amorphous SiO2 surface bearing 4.1 OH groups per nm², (1-ethyl-1,4-cyclohexadiene)(ethylbenzene)ruthenium adsorbed on a full inhibitor layer of butylphosphonic acid (bound by BuPO3H2 + OH* → PC4H10O3* + H2O; 3.4 per nm²), A = 1.45 nm² per cell / r2SCAN+rVV10 (remark: one patch of a glass that a learned potential made; the slab has a lower form) / nearest-neighbor distance from the molecule's H to inhibitor O: 2.36 Å / height of the precursor's Ru relative to the undisturbed layer's topmost non-H atom: 0.5 Å / Bader charge of the adsorbate: 0.02 e